We ran PBE+U on Cr2AlF9 [Cmcm] and found that its lattice constant a is 7.346 Å, its lattice constant b is 12.47 Å and its lattice constant c is 7.425 Å.
When monoclinic ordered SnS0.5Se0.25Te0.25 [Pm] (biaxial ε∥ = -1%, (001) plane) is calculated with HSE06@PBE, the computed smallest direct gap is 1.098 eV.
We ran r²SCAN+rVV10 on tetragonal NaPAsI [P4mm] (remark: doubtful) and found that its hole mass (harmonic mean over directions) is 0.920 m_e.
We ran PBEsol on monoclinic NbLiO3 [C2/m] (-0.8% uniaxial strain parallel to [100]) and found that its hole mass (harmonic mean over directions) is 1.454 m_e, its energy relative to the unstrained cell is 0.539 meV/atom and its uniaxial stress, positive in tension is -1.403 GPa.
When GeSi7C8 [P3m1] (-1.5% uniaxial strain along [0001]) is calculated with PBE, the volume is 11 Å³ per atom.
We ran r2SCAN on orthorhombic ordered SrHf0.5Ti0.5O3 [Amm2] (+2.4% uniaxial strain parallel to [100]) and found that its lattice constant a is 8.151 Å, its lattice constant b is 5.681 Å, its lattice constant c is 5.704 Å, its density is 6.257 g/cm³, its mean distance to the nearest neighbour is 2.103 Å and its shortest distance from Sr to its first shell of neighbours is 2.722 Å.
When ZrSiO4 [P4/nbm] is calculated with r2SCAN, the lattice constant a is 5.096 Å, the lattice constant c is 4.511 Å, the density is 5.196 g/cm³, the mean distance to the nearest neighbour is 1.753 Å, the shortest distance from Si to its first shell of neighbours is 1.661 Å and the longest distance from Si to its first shell of neighbours is 1.661 Å. Experimentally, ZrSiO4 (zircon, I41/amd) has a density of 4.69 g/cm³ (high type).
We ran r²SCAN+D4 on tetragonal AlIn2Sb3 [I-4m2] and found that its computed band gap is 0.6 eV.
When orthorhombic ordered HgS0.2Se0.4Te0.4 [Imm2] is calculated with r2SCAN, the computed band gap is 0.0 eV.
We ran PET-OMat-S (machine-learned potential) on tetragonal PdCoFe2 [P4/mmm] (biaxial ε∥ = -4.5%, (001) plane) (remark: without LO-TO splitting) and found that its highest zone-center phonon frequency is 246 cm⁻¹.
When spinel Ni2GeO4 (under biaxial strain of +1.5% in the (001) plane, other dimensions fixed) is calculated with rigid-ion Morse (force field), the energy relative to the unstrained cell is 5.655 meV/atom and the mean in-plane stress, positive in tension is 5.708 GPa.
When monoclinic ordered AlP0.5As0.5 [Cm] is calculated with HSE06@PBE, the computed smallest direct gap is 2.557 eV.